* In-Ga-Zn oxide (amorphous, 5:1:3 metal atomic ratio), O atom (bonded to 1 In, 1 Ga and 1 Zn; 3.30 Å from the defect) at an O vacancy (charge +2; the missing O was bonded to 2 In, 1 Ga and 1 Zn; nearest metals In at 2.3 Å, In at 2.3 Å, Zn at 2.5 Å, Ga at 2.9 Å and In at 3.3 Å): r2SCAN (remark: not checked against measurements; a learned potential made the glass; the structure isn't a minimum in HSE06; includes a lasting rearrangement of the glass; without the cell's charged background, about 0.2 eV higher per unit of positive charge; with the core hole its sign may differ) initial-state O 1s core-level binding energy shift relative to the O average in the defect-free film -0.35 eV, O 1s binding energy shift without final-state effects, relative to the same atom in the absence of the defect -0.37 eV
* In-Ga-Zn oxide (amorphous, 1:3:6 metal atomic ratio), O atom (bonded to 1 In, 1 Ga and 2 Zn; 2.57 Å from the defect) at an O vacancy (charge 0; the missing O was bonded to 1 In, 2 Ga and 1 Zn; nearest metals Ga at 1.6 Å, Ga at 1.7 Å, Zn at 1.8 Å, In at 2.8 Å and Ga at 3.2 Å): r2SCAN (remark: not checked against measurements; a learned potential made the glass; with the core hole its sign may differ) initial-state O 1s core-level binding energy shift relative to the O average in the defect-free film -0.20 eV, O 1s binding energy shift without final-state effects, relative to the same atom in the absence of the defect -0.05 eV